crystal & case & theory & remark & energy change from the stoichiometric interface (relative to N2 and O2 at 0 K, uncorrected) [eV per N replaced] \\
\hline
shorted MIM capacitor with a wurtzite Al0.67Sc0.33N(0001) dielectric and Al(111) electrodes & 8 cation planes thick, ordered alloy with zigzag chains of the rarer cation, fcc Al strained to fit the film, abrupt single-domain model, with 1/3 N removed and 1/3 O added for each outermost cation at its top interface, polarized toward the top interface & r2SCAN+rVV10 & not checked against measurements; an electrode reconstructed; an electrode reconstructed in the reference capacitor; includes any change in the interface's reconstruction & -2.53 \\
shorted MIM capacitor with a wurtzite Al0.67Sc0.33N(0001) dielectric and Pt(111) electrodes & 8 cation planes thick, ordered alloy with zigzag chains of the rarer cation, fcc Pt strained to fit the film, abrupt single-domain model, with 1/3 N removed and 1/3 O added for each outermost cation at its top interface, polarized away from the top interface & PBEsol on r2SCAN+rVV10 geometries & not checked against measurements; includes any change in the interface's reconstruction & -3.42 \\